Simulation summary

According to mBEEF, Ti2ZnGa (I4/mmm) has an electronic DOS in a window of about ±0.2 eV centered on the Fermi energy of 0.809 states/eV per atom and an average Fermi velocity of 3.294 10⁵ m/s.
According to LDA, Ag3 Ni2 (R-3m, No. 166) (in the unit cell of Pt2Ag3) has an electronic DOS in a window of about ±0.2 eV centered on the Fermi energy of 1.075 states/eV per atom, a spin polarization near the Fermi level of -51.88 % and a highest spin moment of any atom of 0.346 Bohr magnetons.
At the BEEF-vdW level, LaTi2CoIr (Cmcm) shows an electronic DOS in a window of about ±0.2 eV centered on the Fermi energy of 0.989 states/eV per atom.
At the HSE06 level, W5Ag (Cmmm) (+1% biaxial strain in the (001) plane) shows an electronic DOS in a window of about ±0.2 eV centered on the Fermi energy of 0.587 states/eV per atom, an energy difference ΔE with respect to the unstrained lattice of 4.792 meV atom⁻¹ and an average in-plane stress (tensile positive) of 4.580 GPa.
According to PBEsol, N1 Sc1 Ti1 (P-6m2, No. 187) has an electronic DOS in a window of about ±0.2 eV centered on the Fermi energy of 0.487 states/eV per atom, a G_VRH of 84.35 GPa, a modulus of elasticity (Hill average) of 208.8 GPa, an elastic tensor component C11 of 311.4 GPa, an elastic tensor component C12 of 80.77 GPa and an elastic tensor component C13 of 42.83 GPa.
According to MS-B86bl, C1 Ge2 Mo2 Sn1 (I-4m2, No. 119) has an electronic DOS in a window of about ±0.2 eV centered on the Fermi energy of 0.568 states/eV per atom.
According to vdW-DF2, ZrCdGa2 (P4/mmm) has an electronic DOS in a window of about ±0.2 eV centered on the Fermi energy of 0.366 states/eV per atom.
According to LDA, CaLaAuCu (F-43m) has an electronic DOS in a window of about ±0.2 eV centered on the Fermi energy of 0.665 states/eV per atom, an average Fermi velocity of 4.662 10⁵ m/s, a G_VRH of 24.93 GPa, a modulus of elasticity (Hill average) of 66.82 GPa, an elastic tensor component C11 of 98.74 GPa and an elastic tensor component C12 of 55.09 GPa.
According to SG4, As1 Ba1 Rh2 (R-3m, No. 166) has an electronic DOS in a window of about ±0.2 eV centered on the Fermi energy of 0.401 states/eV per atom and an average Fermi velocity of 4.435 10⁵ m/s.
According to r2SCAN, Ag1 Au1 Nb1 (Cmme, No. 67) has an electronic DOS in a window of about ±0.2 eV centered on the Fermi energy of 0.361 states/eV per atom.
At the optB88-vdW level, Ba1 Cu2 Mg2 (I4/mmm, No. 139) (in the unit cell of CaMg2Cu2) shows an electronic DOS in a window of about ±0.2 eV centered on the Fermi energy of 0.507 states/eV per atom.
At the HSE06 level, Ni1 Y1 Zn4 (R3m, No. 160) shows an electronic DOS in a window of about ±0.2 eV centered on the Fermi energy of 0.478 states/eV per atom.
According to rev-vdW-DF2, N3 Nb1 Ti2 (Immm, No. 71) has an electronic DOS in a window of about ±0.2 eV centered on the Fermi energy of 0.420 states/eV per atom.
According to BEEF-vdW, BaAl2Ge2 (I4/mmm) (remark: doubtful: it relaxed to a cell whose proportions differ from the given one's by over 8%) has an electronic DOS in a window of about ±0.2 eV centered on the Fermi energy of 0.217 states/eV per atom.
At the vdW-DF-cx level, Hf1 Ir1 Rh1 Sn1 (I-4m2, No. 119) shows an electronic DOS in a window of about ±0.2 eV centered on the Fermi energy of 0.427 states/eV per atom and an average Fermi velocity of 2.479 10⁵ m/s.
According to r2SCAN, Au3SnSb2 (I4/mmm) has an electronic DOS in a window of about ±0.2 eV centered on the Fermi energy of 0.395 states/eV per atom.
According to SG4, ordered LaTa0.5Nb1.5Au2 (C222, No. 21) has an electronic DOS in a window of about ±0.2 eV centered on the Fermi energy of 1.289 states/eV per atom.
At the HSE12s+SOC level, ordered Ta0.5Nb1.5Se (P4mm, No. 99) shows an electronic DOS in a window of about ±0.2 eV centered on the Fermi energy of 0.535 states/eV per atom.
At the optB88-vdW level, ordered Hf0.5Ti0.5Se2 (P2/m, No. 10) (-2% (100) biaxial strain) shows an electronic DOS in a window of about ±0.2 eV centered on the Fermi energy of 0.211 states/eV per atom, an energy difference ΔE with respect to the unstrained lattice of 8.197 meV atom⁻¹ and an average in-plane stress (tensile positive) of -2.762 GPa.
At the optB88-vdW level, Li1 Mo1 Ta2 (P4/mmm, No. 123) (in the unit cell of Ta2MoZn) shows an electronic DOS in a window of about ±0.2 eV centered on the Fermi energy of 0.803 states/eV per atom and an average Fermi velocity of 3.755 10⁵ m/s.
At the PBEsol level, La1 Pd1 Si2 Zn1 (I-4m2, No. 119) (in the unit cell of LaPdZnGe2) shows an electronic DOS in a window of about ±0.2 eV centered on the Fermi energy of 0.255 states/eV per atom.
At the HSE06 level, Ba1 Si1 (Cmcm, No. 63) shows an electronic DOS in a window of about ±0.2 eV centered on the Fermi energy of 0.169 states/eV per atom.
At the r2SCAN level, Al4 Sr1 Y1 (F-43m, No. 216) ((110) biaxial strain, ε∥ = +1%, ε⊥ = 0) shows an electronic DOS in a window of about ±0.2 eV centered on the Fermi energy of 0.544 states/eV per atom, an energy difference ΔE with respect to the unstrained lattice of 2.213 meV atom⁻¹ and an average in-plane stress (tensile positive) of 1.573 GPa.
At the r2SCAN level, Ge1 In1 Sr1 (C2/m, No. 12) shows an electronic DOS in a window of about ±0.2 eV centered on the Fermi energy of 0.186 states/eV per atom, an intraband plasma frequency ωp (isotropic average) of 2.663 eV and a ρ0λ averaged over transport directions of 50.20 10⁻¹⁶ Ω m².